First-principles data

Calculations on ZnBiF₆ (R3̄, #148) with PBEsol yield an energy of formation of -2.13 eV per atom. Calculations on KNaCrO4 (P3m1) with r2SCAN (remark: the crystal is unstable) yield an energy to give off O2 of 3.19 eV per molecule. With r2SCAN, we obtain for K₂Ca₂CuO₈C₂ (Cmce, #64) a net moment of 0.00 μB per atom. With r2SCAN+D4, we obtain for defect chalcopyrite Ga₂ZnS₄ (I4̄, #82) a volume of 20.6 Å³ per atom. With LDA against the same mixture, we obtain for Li2Pd2Sn (R3m) (compare: mixture) an energy in LDA above the mixture of its competing phases of 20 meV per atom. Calculations on BaTaSe3 (P63/mmc) with r2SCAN yield a density of 6.91 g/cm³, an energy above competing phases of -4 meV/atom, a cohesive energy of 5.04 eV/atom and a states at Fermi level of 0.26 per eV per atom. Calculations on AcCl₂F (P2₁/m, #11) with HSE06 yield a calculated band gap of 6.65 eV. With r2SCAN, we obtain for Li2Ag5F12 (P-1) a largest atomic moment of 0.54 μB, a magnetisation of 0.00 T and a lead of parallel spins over the best other order of -22 meV per magnetic atom. Calculations on Ta₂YC₃ (P3̄m1, #164) with r2SCAN yield a density of C p states at the Fermi level of 0.081 per eV per atom of any kind. Calculations on IrScSi (Pnma, #62) with r2SCAN yield an energy of formation of -1.23 eV per atom. With r2SCAN+rVV10, we obtain for Hg₄TlF₅ (P4/nmm, #129) a volume of 18.2 Å³ per atom. Calculations on NiMgSi (Ama2, #40) (non-spin-polarized) with r2SCAN yield a calculated band gap of 0.00 eV. Calculations on GaInSe₂ (R3m, #160) with r2SCAN+rVV10 yield an energy of formation of -0.64 eV per atom. With r2SCAN, we obtain for ThV2O7 (P63/mmc) a lowest optical vibration at Γ of 19 cm⁻¹ and a highest vibration at Γ, without the longitudinal shift of 1007 cm⁻¹. Calculations on NaMnC₃N₃ (R3̄, #148) with r2SCAN yield an energy of formation of -0.14 eV per atom. Calculations on WHfN₂ (P6₃/mmc, #194) with r2SCAN yield an energy of formation of -0.95 eV per atom.